LiAg$_{2}$Cd (Fm$\bar{3}$m, No. 225), (110) slab, 4.6 Å film
functional: PET-OMat-S (machine-learned potential)
surface formation energy: 0.61 J/m²

matlockite-type LaOCl, (100) slab, 4.1 Å film
functional: MACE-MPA-0 (machine-learned potential)
surface formation energy: 0.42 J/m²